DFT results

## W native oxide, modeled as a-WO₃ with 4.1 OH/nm², H2 adsorbed on a full inhibitor layer of trimethoxy(propyl)silane (bound by Si(nPr)(OMe)3 + H* → SiC5H13O2* + CH4O; 2.0 per nm²), A = 1.46 nm² per cell
ωB97M-V//r2SCAN+rVV10 results
remark: r2SCAN+rVV10 missed its lab check on layers' densities and losses; one patch of a glass that a learned potential made
molecular adsorption energy (negative if bound): -0.08 eV

## amorphous MoO3 with 4.1 OH per nm² (a model of molybdenum's native oxide), H2 adsorbed on a full inhibitor layer of 3-hexyne (bound by hexyne + H* → C6H11*; 2.7 per nm²), 1.46 nm² cell
HSE06-D3(BJ)//r2SCAN+rVV10 results
remark: r2SCAN+rVV10 missed its lab check on layers' densities and losses; one patch of a glass that a learned potential made
molecular adsorption energy (negative if bound): -0.12 eV

## hydroxylated rutile SnO₂(110) surface, terminal OH density 4.7 nm⁻² and bridging OH density 4.7 nm⁻², bis(cyclopentadienyl)ruthenium adsorbed, A = 1.29 nm² per cell
r2SCAN+rVV10 results
remark: not checked against measurements; an electron probably moves on adsorption; sensitive to the slab's thickness
molecular adsorption energy (negative if bound): -0.70 eV

## a-HfO₂ (6.7 OH/nm²) after dissociative adsorption of WCl₅ into WCl₄* and Cl*, H2 adsorbed, A = 1.19 nm² per cell
ωB97M-V//r2SCAN+rVV10 results
remark: not checked against measurements; one patch of a glass that a learned potential made
molecular adsorption energy (negative if bound): -0.07 eV

## (2×1)-reconstructed Si(100) with each dimer capped by one OH and one H (OH groups all on the same side of the row), HfCl4 adsorbed on a full inhibitor layer of (dimethylamino)trimethylsilane (bound by SiMe3(NMe2) + H* → SiC3H9* + C2H7N; 3.4 per nm²), A = 1.18 nm² per cell
HSE06-D3(BJ)//r2SCAN+rVV10 results
remark: not checked against measurements
molecular adsorption energy (negative if bound): -0.42 eV

## bare C54-phase TiSi₂(001), H2 adsorbed on a full inhibitor layer of bis(dimethylamino)dimethylsilane (bound by SiMe2(NMe2)2 → SiC4H12N* + C2H6N*; 1.3 per nm²), A = 1.57 nm² per cell
optB88-vdW//r2SCAN+rVV10 results
remark: r2SCAN+rVV10 missed its lab check on layers' densities and losses; the slab has a lower form
molecular adsorption energy (negative if bound): -0.25 eV

## bare Ir(111), HfCl4 adsorbed on a full inhibitor layer of butanethiol (bound by BuSH → C4H9S* + ½ H2; 5.7 per nm²), less one molecule per cell,, 1.59 nm² cell
rev-vdW-DF2//r2SCAN+rVV10 results
remark: not checked against measurements
molecular adsorption energy (negative if bound): -0.64 eV

## (2×1)-reconstructed Si₀.₅Ge₀.₅(100) with each dimer atom capped by one H, GeCl4 adsorbed, A = 1.22 nm² per cell
r2SCAN+rVV10 results
remark: not checked against measurements; one random arrangement of the alloy
molecular adsorption energy (negative if bound): -0.35 eV